the coincidence interface of Pnma NiSi(010) with Ta-terminated WC-type TaN(0001), matched at 5:19 surface cells, rotated by 7.4°, TaN strained by 3.5% and -3% / DFT (r2SCAN) (remark: not checked against measurements; an idealized interface; the partner is strained, as a thick film wouldn't be; a lower structure may exist) / work of separation for cohesive failure in the NiSi, leaving its interfacial layer bonded to the other side: 3.08 J/m²